clean Si(001)-2×1, band of the antisymmetric Ge-Si stretch of Si bonded to two Cl and two Ge (mixed with the skeletal bend at Si bonded to two Cl and two Ge; one mode per cell) at the reacting site after the step SiCl2(g) → SiCl2* (at neighbouring atoms of two dimers in one row (bare Ge and bare Ge)), 2.4 nm² cell | DFT (PBEsol) (remark: the product may have lower forms) | mean length of the stretching bonds 2.465 Å
amorphous In-Ga oxide (In:Ga = 3:1), Ga atom (bonded to 5 O at 1.88 to 2.04 Å), defect-free, quenched sample 8 | LAK on r2SCAN geometries (remark: such values missed their lab check; a learned potential made the glass) | quadrupole coupling C_Q of ⁷¹Ga 18.2 MHz
O3 on OCH3-functionalized α-cristobalite SiO2(101) (4.9 OCH3 per nm²), coverage 0.61 per nm², intact | rev-vdW-DF2//r2SCAN+rVV10 (remark: not checked against measurements; at best metastable, as a reacted form is lower in r2SCAN+rVV10) | adsorption energy (negative if bound) -0.14 eV
wurtzite AlN [P63mc], Sc on Al's site next to Y on Al's site, charge -1, spin 1/2, about C1 symmetry, nucleus: Y with 5 N at 2.15 to 3.00 Å, part of the defect, 3.05 Å from the atom with the most spin | HSE06 hybrid DFT (remark: hardly checked against measurements for such a metal; the isotropic part lacks core polarization) | isotropic ⁸⁹Y hyperfine coupling a -37.2 MHz | axial ⁸⁹Y hyperfine coupling b (A∥ = a + 2b) -10.8 MHz
gaseous W(OH)4, name: tetrahydroxotungsten | binary-encounter-Bethe (BEB) theory on G0W0 levels//ωB97X-D3(BJ) (remark: not checked against measurements) | electron-impact ionization rate coefficient (Maxwellian electrons, kT = 2 eV) 8.9e-16 m³/s | electron-impact ionization rate coefficient (Maxwellian electrons, kT = 3 eV) 4.7e-15 m³/s | electron-impact ionization rate coefficient (Maxwellian electrons, kT = 5 eV) 2.3e-14 m³/s | electron-impact ionization rate coefficient (Maxwellian electrons, kT = 10 eV) 1e-13 m³/s
HCOOH* dissociation to COOH* and H* on the Rh(111) surface at a Cp precoverage of 1.9 nm⁻², 1.57 nm² cell | rev-vdW-DF2 (remark: this method missed its lab check on clean surfaces' barriers; an adsorbed state may be short-lived) | activation barrier from the adsorbed reactant 0.41 eV
gas-phase silylation TaH3Cp2 + Si2H6 → TaH2(SiH3)Cp2 + SiH4 | ωB97X-D3(BJ) | reaction entropy at 298 K and 1 bar -15.9 J/(mol K) | zero-point contribution to the reaction enthalpy 2.0 kJ/mol
amorphous In-Zn-O with In:Zn = 1:3, O atom (bonded to 2 In and 1 Zn; 2.64 Å from the defect) at an O vacancy holding two H (charge 0; as two H on metals; the missing O was bonded to 3 In and 1 Zn; nearest metals In at 1.7 Å, Zn at 2.3 Å, In at 2.4 Å, In at 2.7 Å and In at 3.6 Å) | r2SCAN meta-GGA (remark: such values missed their lab check; a learned potential made the glass) | quadrupole coupling C_Q of ¹⁷O -2.95 MHz | field-gradient asymmetry η 0.82
4H-SiC [P63mc, #186], pair made of a Ge-for-Si substitution and a Si-site vacancy (GeSi–VSi), on the quasi-cubic site of Si and the quasi-cubic site of Si, net spin 2 μB at charge -2 and 1 μB at charge -3 | DD-r2SCAN (remark: the spin is unsure; the pair isn't bound at some charges) | mass-weighted displacement ΔQ between the charge states (-2/-3) 0.74 amu^½ Å | largest displacement of an atom between the charge states (-2/-3) 0.07 Å
O interstitial near the amorphous SiO2/monolayer MoS2 interface, 0.1 Å into the monolayer MoS2 from interface 1, bonded to 1 S at charge 0, bonded to 1 S at charge -2 | HSE06+D3(BJ) (remark: one site in one model; one charge is only metastable; includes a wider rearrangement of the stack; not converged with the cell's size; a charge may be bound only by the small cell; this method missed its lab check) | vertical level above valence band of monolayer MoS2 (charge -2 to -1) 2.15 eV | relaxation energy after the vertical transition (charge -2 to -1) 0.23 eV | mass-weighted displacement ΔQ between the charge states (-1/-2) 2.7 amu^½ Å
gas-phase dissociation CoH(iPr-amd)⁻ → Co(iPr-amd)⁻ + H, iPr-amd: N,N'-diisopropylacetamidinato | ωB97M-V//ωB97X-D3(BJ) (remark: not checked against measurements; a ground state's spin is unsure) | dissociation energy at 0 K 3.34 eV
the reaction Cu(hfac)(vtms)* → Cu(vtms)* + hfac* on Al/Cu-terminated η2-CuAl(001) (axes b < c < a), hfac: hexafluoroacetylacetonate, vtms: vinyltrimethylsilane, SiC5H12 | optB88-vdW//rev-vdW-DF2 (remark: this method puts whole depositions too far uphill) | reaction energy (each species adsorbed separately) -0.34 eV
amorphous Ga-Zn-O with Ga:Zn = 5:1, Ga atom (with a share of the trapped electrons; neighbours O at 1.85, 1.90 and 1.92 Å; nearest metal Ga at 2.45 Å; 1.62 Å from the defect) at an O vacancy with one H 2.1 Å away (charge -1; as H on metal; the missing O was bonded to 3 Ga; the metals nearest to the vacant site are Ga at 1.5 Å, Ga at 1.6 Å, Ga at 2.1 Å, Ga at 3.2 Å and Zn at 3.3 Å) | LAK on r2SCAN geometries (remark: such values missed their lab check; a learned potential made the glass; metals trap two of the electrons) | quadrupole coupling C_Q of ⁷¹Ga -23.7 MHz | field-gradient asymmetry η 0.67
hydroxylated MgO(111), with 13.1 bridging OH per nm², band of the C-H stretch of CH3 bonded to N (the 3rd highest in wavenumber of 3 such; 6 modes per cell) at the reacting site after the step O-H* + Hf(NMe2)4 → O-Hf(NMe2)3* + HNMe2, 0.9 nm² cell | r2SCAN+rVV10 (remark: the product may have lower forms) | mean length of the stretching bonds 1.109 Å | Cartesian force constant between the bond's two atoms (along the bond) 25.2 eV/Å²
F_O in amorphous In-Ga-Zn-O (In:Ga:Zn = 2:1:3), at an O site originally bonded to Ga at 1.84 Å, Zn at 2.00 Å, Ga at 2.15 Å, In at 2.18 Å | HSE06 (relaxed in HSE06) (remark: a learned potential made the glass; not checked against measurements; one site in one model) | Fermi level, counted upwards from the conduction band minimum, at which the ion takes two electrons and parts into a neutral O vacancy and a distant ion (charge +1) 0.50 eV
Si2N2O [Cmc21, #36], Cr-for-Si substitution (CrSi), charge 0, spin 1, about C1 symmetry, nucleus: N with 2 Si at 1.71 to 1.72 Å and 1 Cr at 1.82 Å, 1.82 Å from the atom with the most spin | DD-PBE0 on HSE06 geometries | isotropic ¹⁴N hyperfine coupling a -6.05 MHz | axial ¹⁴N hyperfine coupling b (A∥ = a + 2b) -0.65 MHz | quadrupole coupling eQVzz/h of ¹⁴N -1.48 MHz | net spin on the atom (in its Voronoi cell) -0.009 electrons